{"formula": "Li-Mg-Ni-Sn compound Li4MgNiSn2", "sg": "#115", "xc": "r2SCAN", "magnetization M [Bohr magnetons per atom]": 0.00}